CaPtO2 in P4/mmm was studied in DFT-r2SCAN, where its mean atomic volume equals 13.0 Å^3/atom.
sodium copper phosphide (NaCu2P2) in I4/mmm was studied in r²SCAN+rVV10, where its theoretical density equals 4.78 g/cm³, its energy relative to the most stable decomposition products equals -53 meV atom⁻¹, its cohesive energy per atom equals 3.67 eV/atom and its density of states at the Fermi level equals 0.20 per eV per atom.